First-principles data

With RPBE, we obtain for the (11-20) facet of Li2F (lithium fluoride) [P-3m1, #164] (7.2 Å thick film) a density of states within about 0.2 eV of the Fermi energy of 0.201 states/eV per atom.
Calculations on a sheet of ZrSe3 [P21/m] (2 layers) with optB88-vdW (remark: doubtful) yield a density of states within about 0.2 eV of the Fermi energy of 0.088 states/eV per atom.